Sc4SiGe3 (Cm) was studied in GGA-PBEsol, where its compression modulus equals 101 GPa.

Within GGA-PBEsol, Rb2H2Se (C2/c, No. 15) is found to have a compression modulus of 16 GPa.

GaIn2AsPSb (Cm, No. 8) was studied in SOGGA, where its compression modulus equals 59 GPa.

Within GGA-PBEsol, InCu2BSe4 (I-4, No. 82) is found to have a compression modulus of 77 GPa.

Al4InRhY (P4/mmm, No. 123) was studied in SevenNet-l3i5 (machine-learned potential), where its compression modulus equals 94 GPa.

Li2Rb2TeSe (Imma, No. 74) was studied in PET-OMat-S (machine-learned potential), where its compression modulus equals 18 GPa.

AlZn3 (C2/m, No. 12) was studied in HSE, where its compression modulus equals 69 GPa.

NiFe2Mn2 (I4mm, No. 107) was studied in MEAM (force field), where its compression modulus equals 157 GPa.